DFT (LDA) predicts that Rb₂Zn₂OSeS [#8] (remark: doubtful: it includes the strain energy of another functional's geometry) has an enthalpy of mixing ΔH_mix from the C2/m end members Rb₂Zn₂OS₂ and Rb₂Zn₂OSe₂ of 4.739 meV/atom.